Calculations on the (110) surface of Sn3Te (P4/mmm) (6.1 Å film) with v2-sregTM (remark: doubtful) yield a density of states N(E) averaged over approximately EF ± 0.2 eV of 0.550 states/eV per atom.

With HISS+SOC, we obtain for Ta3Mn intermetallic (P4/mmm, No. 123) a density of states N(E) averaged over approximately EF ± 0.2 eV of 0.459 states/eV per atom and a mean carrier speed at the Fermi energy of 6.398 10⁵ m/s.

Calculations on the (101) surface of Pt2Ag3 (I4/mmm) (5.5 Å film) with HSE06 (remark: doubtful) yield a density of states N(E) averaged over approximately EF ± 0.2 eV of 0.331 states/eV per atom.

With HISS, we obtain for a (100)-oriented surface of Pt5Sn intermetallic (C2/m, No. 12) (12.5 Å thick film) a density of states N(E) averaged over approximately EF ± 0.2 eV of 0.551 states/eV per atom.

With PBEsol+SOC, we obtain for PdNi4 intermetallic (C2/m, No. 12) a density of states N(E) averaged over approximately EF ± 0.2 eV of 1.668 states/eV per atom, a max. atomic spin moment ms of 0.664 Bohr magnetons and a maximum absolute site-resolved orbital moment m_orb of 0.052 Bohr magnetons.

With LDA, we obtain for a (110)-oriented surface of MgHfNiCu intermetallic (F-43m, No. 216) (8.8 Å thick film) a density of states N(E) averaged over approximately EF ± 0.2 eV of 0.774 states/eV per atom.

With r2SCAN, we obtain for a (110) film of Sr5MgIn4 (about 9 Å thick, with Ga for the outermost In) a density of states N(E) averaged over approximately EF ± 0.2 eV of 0.811 states/eV per atom.

With r²SCAN+SOC, we obtain for a (110)-oriented surface of SrRh2SiGe (P4/nmm, No. 129) (8.5 Å thick film) a density of states N(E) averaged over approximately EF ± 0.2 eV of 0.466 states/eV per atom.

With HSE03, we obtain for the (100) surface of CoPd5 (Cmmm) (7.6 Å film) a density of states N(E) averaged over approximately EF ± 0.2 eV of 0.467 states/eV per atom and a max. atomic spin moment ms of 2.628 Bohr magnetons.

Calculations on the (010) surface of PdNiSn4 (P21/c) (7.0 Å film) with PBEsol (remark: doubtful: the cells may differ in a second way, such as a distortion that only some of them made, so their differences needn't come from the stated change) yield a density of states N(E) averaged over approximately EF ± 0.2 eV of 0.283 states/eV per atom.

Calculations on a (010) film of Ca2AlSi (calcium aluminum silicide) (approximately 11 Å thick, indexed in the unit cell of the ordered structure) with LDA yield a density of states N(E) averaged over approximately EF ± 0.2 eV of 0.479 states/eV per atom.

Calculations on a (100)-oriented surface of YNbSi (yttrium niobium silicide) (I4/mmm, No. 139) (3.9 Å thick film) with r2SCAN yield a density of states N(E) averaged over approximately EF ± 0.2 eV of 1.312 states/eV per atom.

With HSE06, we obtain for a (11-20)-oriented surface of BaPtAl2 intermetallic (R3m, No. 160) (6.5 Å thick film) (remark: doubtful) a density of states N(E) averaged over approximately EF ± 0.2 eV of 0.681 states/eV per atom.

With vdW-DF-cx, we obtain for CuInSn intermetallic (P42/mmc, No. 131) a density of states N(E) averaged over approximately EF ± 0.2 eV of 0.343 states/eV per atom.

With BLYP, we obtain for a (100)-oriented surface of ScRh2Si2 (scandium rhodium silicide) (I4/mmm, No. 139) (5.9 Å thick film) a density of states N(E) averaged over approximately EF ± 0.2 eV of 0.560 states/eV per atom.

Calculations on VCr4Al intermetallic (P4/mmm, No. 123) with PBEsol yield a density of states N(E) averaged over approximately EF ± 0.2 eV of 0.829 states/eV per atom, a spin polarization P close to the Fermi level of -0.81 %, a VRH shear modulus G of 101.8 GPa, a modulus of elasticity (Hill average) of 258.3 GPa, a C11 of 345.5 GPa and a C12 of 59.74 GPa.

With BEEF-vdW, we obtain for ZrPd4Zn5 intermetallic (P4/mmm, No. 123) a density of states N(E) averaged over approximately EF ± 0.2 eV of 0.418 states/eV per atom.

Calculations on a (110)-oriented surface of AgCu2 intermetallic (I4/mmm, No. 139) (5.7 Å thick film) with r2SCAN yield a density of states N(E) averaged over approximately EF ± 0.2 eV of 0.331 states/eV per atom.

Calculations on Hf3N (P6322) with HSE06 yield a density of states N(E) averaged over approximately EF ± 0.2 eV of 0.180 states/eV per atom.

Calculations on the (11-20) surface of CaPtAl2 (R3m) (6.5 Å film) with r²SCAN+SOC yield a density of states N(E) averaged over approximately EF ± 0.2 eV of 0.567 states/eV per atom.

With MS0, we obtain for PdNi2Al3 (P4/mmm) a density of states N(E) averaged over approximately EF ± 0.2 eV of 0.384 states/eV per atom.

Calculations on L21 ErCu2In with PBEsol+U+SOC yield a density of states N(E) averaged over approximately EF ± 0.2 eV of 0.344 states/eV per atom, a max. atomic spin moment ms of 2.859 Bohr magnetons and a maximum absolute site-resolved orbital moment m_orb of 3.406 Bohr magnetons.

Calculations on CaZnGa3 intermetallic (I-4m2, No. 119) with r²SCAN+D4 yield a density of states N(E) averaged over approximately EF ± 0.2 eV of 0.189 states/eV per atom.

With HSE06, we obtain for a (100)-oriented surface of Au8Al intermetallic (C2/m, No. 12) (13.2 Å thick film) a density of states N(E) averaged over approximately EF ± 0.2 eV of 0.257 states/eV per atom.

Calculations on a (10-10)-oriented surface of Y2Pt3Cu intermetallic (P63/mmc, No. 194) (9.4 Å thick film) with HISS yield a density of states N(E) averaged over approximately EF ± 0.2 eV of 0.383 states/eV per atom.

Calculations on a (001)-oriented surface of ZnSn4 intermetallic (Ccce, No. 68) (9.8 Å thick film) with HSE06 (remark: doubtful) yield a density of states N(E) averaged over approximately EF ± 0.2 eV of 0.326 states/eV per atom.

With HSE06, we obtain for La2Rh2Au intermetallic (Cmmm, No. 65) a density of states N(E) averaged over approximately EF ± 0.2 eV of 0.439 states/eV per atom.

Calculations on a (001)-oriented surface of VCr intermetallic (Imma, No. 74) (8.3 Å thick film) with PBEsol yield a density of states N(E) averaged over approximately EF ± 0.2 eV of 0.972 states/eV per atom.

Calculations on a (11-20)-oriented surface of AgCu3 intermetallic (R-3m, No. 166) (6.6 Å thick film) with PBEsol (remark: doubtful) yield a density of states N(E) averaged over approximately EF ± 0.2 eV of 0.258 states/eV per atom.

Calculations on the (001) surface of Ni5GeAs2 (Immm) (16.8 Å film) with HSE06 yield a density of states N(E) averaged over approximately EF ± 0.2 eV of 0.342 states/eV per atom.

With vdW-DF-C09, we obtain for a (101)-oriented surface of NbSiSb (P4/nmm, No. 129) (13.3 Å thick film) a density of states N(E) averaged over approximately EF ± 0.2 eV of 0.592 states/eV per atom.

With LDA, we obtain for the (110) surface of Cr4SnS8 (F-43m) (10.6 Å film) a density of states N(E) averaged over approximately EF ± 0.2 eV of 0.425 states/eV per atom, a spin polarization P close to the Fermi level of 87.52 % and a max. atomic spin moment ms of 2.917 Bohr magnetons.